Calculated properties

* w-aluminum nitride, C_N-Sc_Al complex, charge 0, spin 1/2, about C3v symmetry, nucleus: Al with 4 N at 1.88 to 1.89 Å, 4.24 Å from the atom with the most spin, mean of 6 alike: PBEsol on HSE06 geometries (remark: the isotropic part lacks core polarization) isotropic ²⁷Al hyperfine coupling a 0.85 MHz, axial ²⁷Al hyperfine coupling b (A∥ = a + 2b) 0.60 MHz
* α-aluminium oxide [#167], Cl_O-Mg_Al complex, charge +1, spin 1/2, about C1 symmetry, nucleus: Al with 6 O at 1.82 to 2.03 Å, 1.86 Å from the atom with the most spin: DD-PBE0 on HSE06 geometries (remark: this charge is never the stable one; the isotropic part lacks core polarization) isotropic ²⁷Al hyperfine coupling a -29.2 MHz, axial ²⁷Al hyperfine coupling b (A∥ = a + 2b) 1.05 MHz